Simulation summary

With transition-state theory on rev-vdW-DF2//r2SCAN+rVV10, we obtain for the reaction [C6H17N2Si]* + HfCp2Me2 → Me* + [C6H17N2Si]Hf(C5H5)2Me* (HfCp2Me2 = bis(cyclopentadienyl)dimethylhafnium) at a full inhibitor layer of bis(dimethylamino)dimethylsilane (bound by SiMe2(NMe2)2 → SiC6H17N2* + ½ H2; 1.9 per nm²) on Ru(0001) (clean surface) (lateral cell area 1.57 nm², under 10 Pa of gas) (remark: not checked against measurements; an unconfirmed saddle; with estimated vibrations) a log10 of the net rate per site in s⁻¹, ignoring competing reactions (150 °C) of -23.1, a log10 of the net rate per site in s⁻¹, ignoring competing reactions (250 °C) of -19.3 and a log10 of the net rate per site in s⁻¹, ignoring competing reactions (350 °C) of -16.9. With transition-state theory on optB88-vdW//r2SCAN+rVV10, we obtain for the reaction Hf(NMe2)4 → Hf(NMe2)3* + NMe2* (Hf(NMe2)4 = tetrakis(dimethylamido)hafnium) at a full inhibitor layer of aniline (bound by aniline → C6H6N* + ½ H2; 3.9 per nm²), less one molecule per cell, on Cu(100) (clean surface) (lateral cell area 1.01 nm², under 10 Pa of gas) (remark: not checked against measurements; the product can fall back, so it assumes a further step that takes 1 s; with estimated vibrations) a log10 of the net rate per site in s⁻¹, ignoring competing reactions (150 °C) of -14.1, a log10 of the net rate per site in s⁻¹, ignoring competing reactions (250 °C) of -14.9 and a log10 of the net rate per site in s⁻¹, ignoring competing reactions (350 °C) of -15.4. Calculations on the reaction Si(OH)(OtBu)3 → Si(OtBu)3* + OH* (Si(OH)(OtBu)3 = tris(tert-butoxy)(hydroxy)silane) at a full inhibitor layer of butanethiol (bound by BuSH → C4H9S* + ½ H2; 5.9 per nm²) on Mo(110) (clean surface) (lateral cell area 1.54 nm², under 10 Pa of gas) with transition-state theory on r2SCAN+rVV10 (remark: not checked against measurements; a structure isn't fully relaxed; a surface atom is drawn up, over an unknown barrier; from a constrained structure, not a true saddle; the final products' energy is unknown; with estimated vibrations) yield a log10 of the net rate per site in s⁻¹, ignoring competing reactions (150 °C) of -108.9, a log10 of the net rate per site in s⁻¹, ignoring competing reactions (250 °C) of -88.8 and a log10 of the net rate per site in s⁻¹, ignoring competing reactions (350 °C) of -75.1. Calculations on the reaction C4H10O3P* + H2O → BuPO3H2 + OH* at a full inhibitor layer of butylphosphonic acid (bound by BuPO3H2 + OH* → PC4H10O3* + H2O; 1.4 per nm²) on native oxide of tungsten, modeled as amorphous WO3 with 4.1 OH per nm² (lateral cell area 1.46 nm², under 10 Pa of gas) with transition-state theory on HSE06-D3(BJ)//r2SCAN+rVV10 (remark: r2SCAN+rVV10 missed its lab check on layers' densities and losses; an approximate top, which may be no true saddle; an unconfirmed saddle; one patch of a glass that a learned potential made; with estimated vibrations) yield a log10 of the net rate per site in s⁻¹, ignoring competing reactions (150 °C) of -14.0, a log10 of the net rate per site in s⁻¹, ignoring competing reactions (250 °C) of -10.7, a log10 of the net rate per site in s⁻¹, ignoring competing reactions (350 °C) of -8.4 and a log10 of the net rate per site in s⁻¹, ignoring competing reactions (450 °C) of -6.8. With transition-state theory on rev-vdW-DF2//r2SCAN+rVV10, we obtain for the reaction ZrCp(NMe2)3 → C11H22N3Zr* + H* (by C-H scission, with the H going to the surface's N; ZrCp(NMe2)3 = (cyclopentadienyl)tris(dimethylamido)zirconium) on TiN (100), bare (lateral cell area 1.16 nm², under 10 Pa of gas) (remark: this method missed its lab check on sticking probabilities; crowded by its periodic images; the product can fall back, so it assumes a further step that takes 1 s; with estimated vibrations) a log10 of the net rate per site in s⁻¹, ignoring competing reactions (150 °C) of -11.1, a log10 of the net rate per site in s⁻¹, ignoring competing reactions (250 °C) of -10.5, a log10 of the net rate per site in s⁻¹, ignoring competing reactions (350 °C) of -11.7 and a log10 of the net rate per site in s⁻¹, ignoring competing reactions (450 °C) of -12.6. With transition-state theory on r2SCAN+rVV10, we obtain for the reaction O-[C3H9Si]* + LaCp3 → O-La(C5H5)2* + [C3H9Si]C5H5 (LaCp3 = tris(cyclopentadienyl)lanthanum) at a full inhibitor layer of (dimethylamino)trimethylsilane (bound by SiMe3(NMe2) + H* → SiC3H9* + C2H7N; 2.5 per nm²), less one molecule per cell, on amorphous HfO2 with 6.7 OH per nm² (1.19 nm² cell, gas at 10 Pa) (remark: not checked against measurements; a spectator ligand has slipped on or left its metal; one patch of a glass that a learned potential made; with estimated vibrations) a log10 of the net rate per site in s⁻¹, ignoring competing reactions (150 °C) of -18.1, a log10 of the net rate per site in s⁻¹, ignoring competing reactions (250 °C) of -14.9 and a log10 of the net rate per site in s⁻¹, ignoring competing reactions (350 °C) of -12.9. With transition-state theory on rev-vdW-DF2//r2SCAN+rVV10, we obtain for the reaction Ru(EtCp)2 → C14H17Ru* + H* (by C-H scission; Ru(EtCp)2 = bis(ethylcyclopentadienyl)ruthenium) at a full inhibitor layer of aniline (bound by aniline → C6H6N* + ½ H2; 3.0 per nm²) on Rh(111) (clean surface) (lateral cell area 0.99 nm², under 10 Pa of gas) (remark: not checked against measurements; assumes that the H is carried off; crowded by its periodic images; its electronic state is in doubt; r2SCAN+rVV10's magnetism here may be an artefact; with estimated vibrations) a log10 of the net rate per site in s⁻¹, ignoring competing reactions (150 °C) of -10.4, a log10 of the net rate per site in s⁻¹, ignoring competing reactions (250 °C) of -8.7 and a log10 of the net rate per site in s⁻¹, ignoring competing reactions (350 °C) of -7.5. With transition-state theory on r2SCAN+rVV10, we obtain for the reaction Si(OH)(OtBu)3 → Si(OtBu)3* + OH* (Si(OH)(OtBu)3 = tris(tert-butoxy)(hydroxy)silane) at a full inhibitor layer of (dimethylamino)trimethylsilane (bound by SiMe3(NMe2) → SiC5H14N* + ½ H2; 2.0 per nm²) on bare W(110) (1.48 nm² cell, gas at 10 Pa) (remark: not checked against measurements; a product has no bond to the surface, and might desorb; an unconfirmed saddle; its electronic state is in doubt; other bonds change too; with estimated vibrations) a log10 of the net rate per site in s⁻¹, ignoring competing reactions (150 °C) of -33.0, a log10 of the net rate per site in s⁻¹, ignoring competing reactions (250 °C) of -27.6 and a log10 of the net rate per site in s⁻¹, ignoring competing reactions (350 °C) of -23.8. Calculations on the reaction [C2H3O2]* + Mo(MeCp)(CO)2(NO) → [C2H3O2]Mo(MeCp)(CO)(NO)* + CO (Mo(MeCp)(CO)2(NO) = dicarbonyl(methylcyclopentadienyl)(nitrosyl)molybdenum) at a full inhibitor layer of acetic acid (bound by AcOH + OH* → C2H3O2* + H2O; 3.4 per nm²) on a-SiO2 slab with 4.1 surface OH per nm² (lateral cell area 1.45 nm², under 10 Pa of gas) with transition-state theory on ωB97M-V//r2SCAN+rVV10 (remark: not checked against measurements; from a constrained structure, not a true saddle; one patch of a glass that a learned potential made; the slab has a lower form; with estimated vibrations) yield a log10 of the net rate per site in s⁻¹, ignoring competing reactions (150 °C) of -7.9, a log10 of the net rate per site in s⁻¹, ignoring competing reactions (250 °C) of -6.6 and a log10 of the net rate per site in s⁻¹, ignoring competing reactions (350 °C) of -5.7. With transition-state theory on r2SCAN+rVV10, we obtain for the reaction [C4H9S]* + Hf(NMe2)4 → NMe2* + [C4H9S]Hf(NMe2)3 (Hf(NMe2)4 = tetrakis(dimethylamido)hafnium) at a full inhibitor layer of butanethiol (bound by BuSH → C4H9S* + H*; 3.6 per nm²), less one molecule per cell, on clean CoSi2(111) terminated by a Si-Co-Si trilayer (lateral cell area 1.10 nm², under 10 Pa of gas) (remark: not checked against measurements; with estimated vibrations) a log10 of the net rate per site in s⁻¹, ignoring competing reactions (150 °C) of -12.2, a log10 of the net rate per site in s⁻¹, ignoring competing reactions (250 °C) of -11.4 and a log10 of the net rate per site in s⁻¹, ignoring competing reactions (350 °C) of -10.8. Calculations on the reaction O-[C4H12NSi]* + Ru(EtCp)2 → O-Ru(EtCp)* + [C4H12NSi]EtCp (Ru(EtCp)2 = bis(ethylcyclopentadienyl)ruthenium) at a full inhibitor layer of bis(dimethylamino)dimethylsilane (bound by SiMe2(NMe2)2 + H* → SiC4H12N* + C2H7N; 1.9 per nm²) on disordered RuO2 adlayer on Ru(0001) with surface OH coverage of 3.8 per nm² (model of native RuOx on Ru) (lateral cell area 1.57 nm², under 10 Pa of gas) with transition-state theory on rev-vdW-DF2//r2SCAN+rVV10 (remark: not checked against measurements; from a constrained structure, not a true saddle; its electronic state is in doubt; one patch of a glass that a learned potential made; the final products' energy is unknown; with estimated vibrations) yield a log10 of the net rate per site in s⁻¹, ignoring competing reactions (150 °C) of -56.7, a log10 of the net rate per site in s⁻¹, ignoring competing reactions (250 °C) of -46.0 and a log10 of the net rate per site in s⁻¹, ignoring competing reactions (350 °C) of -38.8. With transition-state theory on rev-vdW-DF2//r2SCAN+rVV10, we obtain for the reaction Ru(tmm)(CO)3 → Ru(tmm)(CO)2* + CO* (Ru(tmm)(CO)3 = tricarbonyl(trimethylenemethane)ruthenium) on bare WC(0001), ending in W (0.88 nm² cell, gas at 10 Pa) (remark: this method missed its lab check on sticking probabilities; a lower path may exist; the adsorbed molecule has a nearly broken bond; the product can fall back, so it assumes a further step that takes 1 s) a log10 of the net rate per site in s⁻¹, ignoring competing reactions (150 °C) of -2.9, a log10 of the net rate per site in s⁻¹, ignoring competing reactions (250 °C) of -2.2, a log10 of the net rate per site in s⁻¹, ignoring competing reactions (350 °C) of -1.7 and a log10 of the net rate per site in s⁻¹, ignoring competing reactions (450 °C) of -1.4. With transition-state theory on rev-vdW-DF2//r2SCAN+rVV10, we obtain for the reaction MoH2(C5H5)* + H2 → MoH3* + CpH on amorphous Al2O3 with 7.2 OH per nm², carrying the product of O-H* + MoCp2H2 → O-MoH2(C5H5)* + CpH (lateral cell area 1.11 nm², under 10 Pa of gas) (remark: not checked against measurements; a lower path may exist; a spin crossing wasn't calculated; one patch of a glass that a learned potential made; the product can fall back, so it assumes a further step that takes 1 s; the slab has a lower form) a log10 of the net rate per site in s⁻¹, ignoring competing reactions (150 °C) of -18.1, a log10 of the net rate per site in s⁻¹, ignoring competing reactions (250 °C) of -16.7, a log10 of the net rate per site in s⁻¹, ignoring competing reactions (350 °C) of -15.7 and a log10 of the net rate per site in s⁻¹, ignoring competing reactions (450 °C) of -14.3. Calculations on the reaction [C8H17O3P]H* + Ru(EtCp)2 → [C8H17O3P]Ru(EtCp)* + EtCpH (Ru(EtCp)2 = bis(ethylcyclopentadienyl)ruthenium) at a full inhibitor layer of octylphosphonic acid (bound by OctPO3H2 + NH2* → PC8H18O3* + NH3; 4.3 per nm²) on amorphous Si3N4 with surface densities of 4.3 NH2 and 4.3 NH per nm² (lateral cell area 1.16 nm², under 10 Pa of gas) with transition-state theory on rev-vdW-DF2//r2SCAN+rVV10 (remark: not checked against measurements; from a constrained structure, not a true saddle; its edge-sharing tetrahedra may be unusually reactive; one patch of a glass that a learned potential made; the final products' energy is unknown; the slab has a lower form; with estimated vibrations) yield a log10 of the net rate per site in s⁻¹, ignoring competing reactions (150 °C) of -89.3, a log10 of the net rate per site in s⁻¹, ignoring competing reactions (250 °C) of -72.5 and a log10 of the net rate per site in s⁻¹, ignoring competing reactions (350 °C) of -61.1. With transition-state theory on optB88-vdW//r2SCAN+rVV10, we obtain for the reaction [C5H14NSi]* + HfCl4 → Cl* + [C5H14NSi]HfCl3* at a full inhibitor layer of (dimethylamino)trimethylsilane (bound by SiMe3(NMe2) → SiC5H14N* + ½ H2; 1.9 per nm²) on uncovered cubic TaN(100) in a distorted form (lateral cell area 1.54 nm², under 10 Pa of gas) (remark: not checked against measurements; an upper limit; from a constrained structure, not a true saddle; its electronic state is in doubt; other bonds change too; the final products' energy is unknown; the ideal slab's distortion is peculiar to this cell; the true top may be higher; with estimated vibrations) a log10 of the net rate per site in s⁻¹, ignoring competing reactions (150 °C) of -34.8, a log10 of the net rate per site in s⁻¹, ignoring competing reactions (250 °C) of -25.7 and a log10 of the net rate per site in s⁻¹, ignoring competing reactions (350 °C) of -19.5.